HSE06 run on P on Si's site with added H near the interface of HfSiO4 on Si(001), 3.2 Å into the Si from interface 1, the upper (001) face of Si against HfSiO4 (remark: one site in one model; one charge is only metastable; its depth differs with its charge; this method missed its lab check) finished: (+2/+1) charge transition level above the Si VBM = 1.14 eV
harmonic transition-state theory on rev-vdW-DF2 run on CH3CH2OH(ads) → CH2CH2OH(ads) + H(ads) on Ru(0001) at a C2H5 precoverage of 4.9 nm⁻², 1.02 nm² cell (remark: this method missed its lab check on clean surfaces' barriers; the layer has a lower arrangement that the search missed; the search may have missed a lower arrangement of the layer) finished: lg(k_fwd/s⁻¹) at 200 °C = 3.1, lg(k_fwd/s⁻¹) at 300 °C = 4.7, lg(k_fwd/s⁻¹) at 400 °C = 5.8, log10 of the reverse rate constant in s⁻¹ at 300 °C, per site at unit coverages = 6.4, log10 of the probability of reaction per impinging gas molecule at 300 °C, provided the layer does not block it = -7.4
rev-vdW-DF2//r2SCAN+rVV10 run on SnO2(110) (rutile, fluorinated, F coverage 9.3 nm⁻²), reaction Sn* + 4 F* + 2 pyridine(g) → Sn vacancy + SnF4(py)2(g) (py = pyridine) at a top Sn atom (originally bonded to 5 O and 1 F), 1.29 nm² cell (remark: not checked against measurements; sensitive to the slab's thickness) finished: overall reaction energy per atom removed = 2.26 eV
rev-vdW-DF2 run on α-cristobalite SiO2(101) surface with 4.9 single silanol groups per nm², band of the torsion of OH bonded to Hf (one mode per cell) at the reacting site before the step Hf-O-H* + TiCl4 → Hf-O-TiCl3* + HCl (earlier: HfCl4 binds at O-H and loses Cl as HCl, then H2O replaces the grafted group's Cl with OH, releasing HCl (three times)), 1.6 nm² cell (remark: not checked against measurements; less sure, as it couples to atoms that were held) finished: infrared band strength per cell for out-of-plane polarisation = 17 km/mol
harmonic transition-state theory on RPBE//rev-vdW-DF2 run on Si3H8* → SiH3SiH2* + SiH3* on tetragonal WSi2(112) (Si-terminated) with 14.5 Si/nm² preadsorbed, 1.24 nm² cell (remark: the surface itself rearranges; the layer rearranges into a lower form than its reference; an adsorbed state may be short-lived; the search may have missed a lower arrangement of the layer; the reactant is unbound in this method, so this means little) finished: lg(k_fwd/s⁻¹) at 200 °C = -1.9, lg(k_fwd/s⁻¹) at 300 °C = 0.4, lg(k_fwd/s⁻¹) at 400 °C = 2.1
r2SCAN run on a-InGaZnO (In:Ga:Zn = 2:1:2), Zn atom (bonded to 4 O; 2.49 Å from the defect) at interstitial H (charge -1; as a hydroxyl; nearest metals Zn at 2.3 Å, Zn at 2.4 Å, In at 2.4 Å, Zn at 2.5 Å and Ga at 3.3 Å) (remark: such values missed their lab check; a learned potential made the glass; it may ionize in a larger cell; metals trap two of the electrons, and in HSE06 such forms are almost never as stable as charge +1; the sign means little, as η is near 1) finished: ⁶⁷Zn C_Q = -17.1 MHz, EFG asymmetry parameter η = 0.94
HSE06 at r2SCAN's lattice run on α-Al2O3 (R-3c), C dopant on an O site neighboring a vacant O site, charge -1, C1 symmetry, local vibrational mode: the highest of 2 (remark: its lab check passed, but had no case like this) finished: harmonic wavenumber = 1058 cm-1
PBEsol ΔSCF on HSE06 geometries run on a-Al2O3 on a-InGaZnO4, In atom (bonded to 5 O at 2.07 to 2.19 Å; 2.7 Å from the defect's centre; 6.1 Å into the amorphous InGaZnO4 from the interface) at an O vacancy with added 2 H (charge +4; 6.3 Å into the amorphous InGaZnO4 from the interface) in a stack (remark: atoms' shifts narrowly missed their lab check; one small model of the interface; includes a wider rearrangement of the stack; an unsure alignment; the passivant doesn't stay bonded at the defect) finished: indium 3d binding energy minus its average over the interior of the amorphous InGaZnO4 lacking the defect = 0.65 eV, initial-state component of the In 3d binding-energy shift, referenced to the average peak position inside the pristine a-InGaZnO4 = 0.65 eV, final-state contribution to the In 3d core-level shift relative to the mean line inside defect-free amorphous InGaZnO4 = 0.00 eV
RPBE//rev-vdW-DF2 run on the reaction ZrBr4* + AlI2* → AlBrI2* + ZrBr3* on Al-terminated D023-ZrAl3(110) (remark: further bonds break past the saddle) finished: energy barrier measured from the isolated adsorbed reactants = 0.85 eV
PBEsol on r2SCAN+rVV10 geometries run on a free-standing (101) film of 6 cation layers cut from tetragonal (P42/nmc) Hf0.5Zr0.5O2, indexed on a 3.6 × 3.6 × 5.2 Å cell, Hf and Zr in alternate planes, with 2 H2O taken up on each face, doped with 2 La for Hf and 1 O vacancy per 45 Å² cell, dopants in the second cation layer at the face with the higher vacuum level before doping (remark: the same calculation in r2SCAN+rVV10 missed its lab check; the doped film is only metastable with the dopants in the middle) finished: E_seg vs. slab center (negative favors segregation) = -0.164 eV per La
HSE06 on r2SCAN geometries run on amorphous In-Ga-Zn oxide (In:Ga:Zn = 1:4:1), O atom (bonded to 2 Ga and 1 Zn at 1.84 to 1.96 Å), defect-free, quenched sample 7 (remark: such values missed their lab check; a learned potential made the glass; the sign means little, as η is near 1) finished: ¹⁷O quadrupolar coupling constant C_Q = 3.62 MHz
r2SCAN run on a-InGaZnO (In:Ga:Zn = 1:3:6), Ga atom (neighbours O at 1.80, 1.82 and 1.84 Å; nearest metal Zn at 2.66 Å; 2.26 Å from the defect) at an O vacancy holding one H (charge 0; as H on metal; the missing O was bonded to 2 Ga and 1 Zn; nearest metals Ga at 1.7 Å, Zn at 2.0 Å, Ga at 2.3 Å, Zn at 3.2 Å and Ga at 3.3 Å) (remark: not checked against measurements; a learned potential made the glass; this method's Ga and In couplings were 30 to 70% too small in two measured radicals; the isotropic part lacks core polarization; this form is never the stable one in HSE06) finished: isotropic hyperfine coupling a_iso of gallium-69 = 633 MHz, principal value of A(⁶⁹Ga) with the smallest magnitude = 576 MHz, intermediate-magnitude ⁶⁹Ga A-tensor principal component = 581 MHz, largest-magnitude ⁶⁹Ga A-tensor principal component = 743 MHz